[LDA] orthorhombic In2Cd4CuNaS8 (Amm2): hole eff. mass (directional harmonic avg.) = 0.358 m0
[PBEsol] tetragonal Au2Pd5Fe (I4/mmm), Mn substitutional on Fe, 1 out of 4: substitution energy E_sub = -0.69 eV
[r2SCAN] rhombohedral RhIr4 (R-3m): mean density of states in a window of roughly ±0.2 eV centred on E_F = 0.958 states/eV per atom
[r2SCAN] ZrNi2In5 (I4/mmm), (100) surface, 8.6 Å film: workfunction = 4.33 eV
[HISS] melilite-type Y2Be2SiO7, (1 0 0) slab, slab thickness = 10.9 Å: computed bandgap = 6.27 eV
[r2SCAN] monoclinic CoFeP4 (P2/m), C substitutional on P (next to 2 Co, 1 Fe and 1 P), 1 out of 16: substitution energy E_sub = 3.12 eV
[r2SCAN] orthorhombic RuMo5Nb6 (Immm), (0 0 1) slab, slab thickness = 13.5 Å: computed bandgap = 0.00 eV
[HSE06] rhombohedral B2PSb (R3m), neutral F interstitial, 32-atom cell, chemical potentials of the pure elements (remark: doubtful: it includes the strain energy of another functional's geometry): E_f = 0.07 eV
[HSE06] hexagonal Ni2ZrSi (P63/mmc), (10-10) slab, slab thickness = 3.4 Å: workfunction = 3.40 eV
[rev-vdW-DF2] tetragonal InMgCa (P4/nmm), (1 0 0) slab, slab thickness = 8.9 Å: workfunction = 3.33 eV
[HSE06] orthorhombic Co4Hf3Si4 (Immm), neutral Co-on-Si antisite defect (6-fold site), 33-atom cell, chemical potentials of the pure elements (remark: doubtful: it includes the strain energy of another functional's geometry): E_f = 4.11 eV
[r2SCAN+rVV10] orthorhombic InKS (Cmcm), (0 0 1) slab, slab thickness = 6.0 Å: electron affinity = 2.27 eV
[TM] rhombohedral AuBa2O2Cl (R-3m): volume per atom = 25.5 Å³ per atom
[r2SCAN] orthorhombic SnSi5C3Ge3 (Pmm2): cell parameter a = 3.554 angstrom, unit-cell parameter b = 3.560 angstrom, c-axis lattice parameter = 15.39 angstrom
[r2SCAN] orthorhombic WNa5NO4 (Cmc21), C substitutional on N, 1 out of 4: net spin magnetic moment per cell = 1 Bohr magnetons, maximum site-projected spin moment = 0.403 Bohr magnetons
[PBEsol] Ga3AlPSb3 (P3m1): mean density of states in a window of roughly ±0.2 eV centred on E_F = 0.030 states/eV per atom, Voigt–Reuss–Hill shear modulus = 33.10 GPa, Young's modulus (Voigt–Reuss–Hill average) = 83.53 GPa, elastic stiffness c11 = 106.9 GPa, elastic stiffness c12 = 39.37 GPa, elastic stiffness c13 = 27.12 GPa